## CuSbCl6 (R3)
HSE06 results
computed bandgap: 1.56 eV

## BeAg2SiO4 (I-4)
PBEsol results
computed bandgap: 0.89 eV

## CdMgSe2 (R3m)
r2SCAN+rVV10 results
computed bandgap: 1.84 eV

## LiAs4O6Cl (R-3m)
DD-r2SCANH with spin-orbit coupling results
computed bandgap: 4.55 eV

## Li3NaCl4 (I-42m)
HSEsol results
computed bandgap: 6.83 eV

## PdCl3 (Immm)
HSE06 results
computed bandgap: 0.21 eV

## TlSbF6 (R-3)
G0W0 with spin-orbit coupling results
computed bandgap: 8.22 eV

## cubic perovskite CaCsCl3
HSE06 results
computed bandgap: 6.76 eV

## LiNi2ScO4 (Cmmm)
r²SCAN results
computed bandgap: 2.32 eV

## SiNF (Pca21)
HSE06 results
computed bandgap: 7.30 eV

## ReMgBa2O6 (Fm-3m)
PBE results
computed bandgap: 0.00 eV

## MgPSe3 (R-3)
PBE results
computed bandgap: 2.05 eV

## HfOF2 (I4122)
HSE06 results
computed bandgap: 7.22 eV

## Lu3GdS6 (P21/m)
PBE results
computed bandgap: 1.02 eV

## Mo2Pa2O11 (Cmm2)
HSE06 results
computed bandgap: 4.43 eV

## scheelite-type MoBaO4
r²SCAN results
computed bandgap: 4.50 eV
lab value: optical gap 4.5 eV (scheelite, powder, ball-milled 5 h at 500 rpm, crystallite size 24 nm, UV-Vis absorption)

## ZnHgCs2F6 (R-3m)
HSE06 results
computed bandgap: 4.39 eV

## Cs2NaP7 (P1)
HSEsol results
computed bandgap: 2.60 eV

## Sn5Sr3 (Cmcm)
PBE results
computed bandgap: 0.00 eV

## LiHCO3·H2O (P-1)
r2SCAN+rVV10 results
computed bandgap: 6.12 eV

## LiMnAs (P4/nmm)
r²SCAN results
computed bandgap: 0.68 eV

## KRb2CsS4 (P3m1)
GW (G0W0@HSE06) results
computed bandgap: 4.18 eV

## HfCaLi6O6 (R3)
HSE06 results
computed bandgap: 6.69 eV

## AsSeS (P3121)
HSE06 results
computed bandgap: 2.42 eV